Calculated properties

According to derived from G₀W₀@HSE06, alpha-MgH2 has a G0W0 correction to the HSE06 band gap of 1.70 eV.
At the r2SCAN level, CoBe4B (space group F-43m) shows a density of 3.98 g/cc, a cohesion energy of 4.24 eV/atom and a DOS at EF of 0.08 per eV per atom.
At the r2SCAN level, TmWIr6 (space group P4/mmm) shows a volume per atom of 15.2 Å³/atom.
At the r2SCAN+U+rVV10 level, RbVWBr6 (space group P3m1) shows an E_hull (compound itself excluded from the hull) of 24 meV per atom.